Formula & Symmetry & Case & Functional & Result \\
\hline
Sr$_{4}$Bi$_{3}$Te & No. 229 & - & r2SCAN+rVV10 & formation energy per atom -1.08 eV/atom \\
Zn$_{3}$AsI$_{3}$ & No. 25 & - & DD-r2SCANH with spin-orbit coupling & calculated band gap 3.01 eV \\
ZnBeSiO$_{4}$ & No. 146 & - & fully quasi-harmonic phonons in HSE06 (with r2SCAN's k-mesh correction) & average linear thermal expansion coefficient at 300 K (HSE06, full QHA) 2.7 ×10⁻⁶ K⁻¹ \\
AuBi$_{2}$ & No. 164 & (10-13) surface plane & r2SCAN+rVV10 & electron work function 4.07 eV \\
Tl$_{2}$SiTe$_{3}$ & No. 14 & temperature: 600, bands: hse06, carriers: electrons, doping: 19 & AMSET without the carriers' screening of phonons (r2SCAN's bands fitted to HSE06's, with spin-orbit coupling) & S (AMSET, n$_{e}$ = 10¹⁹ cm⁻³, T = 600 K) -378 μV K⁻¹; AMSET-calculated power factor (PF) at 600 K, maximised over electron concentration 7.2 μW/(cm K²); AMSET-calculated best-axis power factor (PF) at 600 K, maximized over electron concentration 8.4 μW/(cm K²); ratio of the maximum n-type power factor along the best axis to the worst-axis power factor at the same carrier concentration (AMSET, 600 K) 1.4; maximum n-type thermoelectric figure of merit at 600 K for an assumed κ$_{L}$ 0.35 \\
Cs$_{2}$ZnSnTe$_{4}$ & No. 15 & (11-2) surface plane & r2SCAN+rVV10 & surface energy per unit area 0.23 J/m² \\
CaZn2Ti2Nb2O12 & R-3 & - & hybrid DFT (HSE06) & total magnetic moment per atom 0.00 Bohr magnetons per atom \\
ScNiH$_{3}$ & No. 63 & - & DFT (r2SCAN) & mean atomic volume 7.8 A^3/atom \\